Simulation summary

When monoclinic WHfO4 [P21] is calculated with DFT-r2SCAN, the distance from tungsten to the closest atom in its first coordination shell is 2.025 angstrom and the longest W bond length in the first coordination shell is 2.156 angstrom.
When monoclinic Na6SiWO8 [P2] is calculated with DFT-PBEsol, the distance from tungsten to the closest atom in its first coordination shell is 1.851 angstrom and the longest W bond length in the first coordination shell is 1.878 angstrom.
When W3MoSi8 [P2/m] is calculated with DFT-PBEsol, the distance from tungsten to the closest atom in its first coordination shell is 2.601 angstrom and the longest W bond length in the first coordination shell is 2.619 angstrom.
When Nb2W2Mo [Cm] is calculated with DFT-r2SCAN, the distance from tungsten to the closest atom in its first coordination shell is 2.758 angstrom and the longest W bond length in the first coordination shell is 2.799 angstrom.
We ran DFT-PBEsol on monoclinic ordered W0.5Mo0.5O3 [P21] (remark: doubtful) and found that its distance from tungsten to the closest atom in its first coordination shell is 1.768 angstrom and its longest W bond length in the first coordination shell is 2.141 angstrom.
When monoclinic ordered W0.4Mo0.6 [C2/m] is calculated with DFT-r2SCAN, the distance from tungsten to the closest atom in its first coordination shell is 2.736 angstrom and the longest W bond length in the first coordination shell is 2.742 angstrom.
We ran DFT-PBEsol on monoclinic W3ZrHf4C8 [Cm] and found that its distance from tungsten to the closest atom in its first coordination shell is 2.132 angstrom and its longest W bond length in the first coordination shell is 2.364 angstrom.
When WReSnSe6 [Cm] is calculated with PBE+D3(BJ), the distance from tungsten to the closest atom in its first coordination shell is 2.534 angstrom and the longest W bond length in the first coordination shell is 2.629 angstrom.